| formula | space group | functional | mean distance from K to its 6 nearest neighbours [Å] |
|---|---|---|---|
| orthorhombic Cs3KRb2S6 | Imm2, #44 | DFT-r2SCAN | 3.354 |